Calculated properties

Q: What does MACE-MPA-0+D3(BJ) (machine-learned potential) give for SrNiH6 [R-3m]?
A: The second-order elastic constant C44 is 23.30 GPa, the νH is 0.279, the polycrystalline P-wave velocity is 4.755 km s⁻¹, the isotropic aggregate VS is 2.635 km s⁻¹ and the ΘD (elastic) is 418.3 K.

Task: estimate the HSE06 hybrid DFT result for ordered Ga0.625Al0.375Sb0.625As0.375 [Pm, monoclinic] (remark: doubtful: it includes the strain energy of another functional's geometry).
Answer: formation energy -0.19 eV/atom

Task: estimate the GGA-PBEsol result for Al4CoMn3 [P4/mmm, tetragonal].
Answer: magnetic moment 0.83 Bohr magnetons per atom

Task: estimate the G0W0+BSE result for B-Ta2O5 ((001) in-plane biaxial strain of +1.5%).
Answer: binding energy of the first direct exciton 0.426 eV, photon energy of the first optically allowed exciton resonance 4.267 eV and index of refraction n at a wavelength of 589 nm accounting for electron-hole attraction 2.421
When unstrained Ta2O5 (phase not stated) is measured, the refractive index is 2.24 (single crystal, at 514.5 nm).

Q: What does PET-OMat-S (machine-learned potential) give for Ge6Si3C [I-4m2, tetragonal] (remark: without LO-TO splitting)?
A: The highest phonon wavenumber at q = 0 (without LO–TO splitting) is 488 cm^-1.

Q: What does GGA-PBEsol give for LiVRhTl [F-43m] (on the lattice of LiTaRhTl)?
A: The second-order elastic constant C44 is 28.52 GPa, the νH is 0.390, the polycrystalline P-wave velocity is 3.830 km s⁻¹, the isotropic aggregate VS is 1.625 km s⁻¹ and the ΘD (elastic) is 218.2 K.

Task: estimate the r2SCAN meta-GGA result for NbInF3 [Pm-3m].
Answer: volume per atom 15.8 A^3/atom

Q: What does PET-OMat-S (machine-learned potential) give for Cu6Ni6Ag2Co [Fmm2, orthorhombic] (at a pressure of 4 GPa)?
A: The volume per atom is 11.8 A^3/atom.

Q: What does rVV10 give for SnCdO2 [Pmm2, orthorhombic] (at a pressure of 8 GPa)?
A: The harmonic mean of the directional hole effective masses is 0.327 m0.

Q: What does MVS give for La3CdO [Pm-3m]?
A: The density of states within about 0.2 eV of the Fermi energy is 0.692 states/eV per atom.

Task: estimate the DFT-LDA result for cubic perovskite TiCaO3.
Answer: calculated band gap 1.83 eV
Experimentally, TiCaO3 (Pnma) has a band gap of 3.6 eV (approximate).

Task: estimate the r2SCAN meta-GGA result for perovskite BiSrO3 ((010) in-plane biaxial strain of +1.5%).
Answer: median optical transition energy E_med 4.015 eV, E_strain 3.803 meV per atom and average in-plane normal stress (+ tensile, − compressive) 2.771 GPa